Calculated properties

When thermal ALD of Co on Co(0001) from Co(EtCp)2, then (CH3)2NNH2 (doses: 10 Pa for 2 s then 100 Pa for 10 s, with 5 s purges) is calculated with a mean-field microkinetic model on rev-vdW-DF2 (worse than guessing on published processes) (remark: this model missed its lab check; the model has no sink for the precursor's carbon, so any that stays limits growth; saturation is unsure, as dense layers rebuild the surface; no growth of Co, with solid C favoured; that may be false, as this functional puts deposition too far uphill), the net Co deposition per ALD cycle at 100 °C is 0.00 atoms/nm², the net Co deposition per ALD cycle at 200 °C is 0.00 atoms/nm², the net Co deposition per ALD cycle at 300 °C is 0.00 atoms/nm² and the net Co deposition per ALD cycle at 400 °C is 0.00 atoms/nm².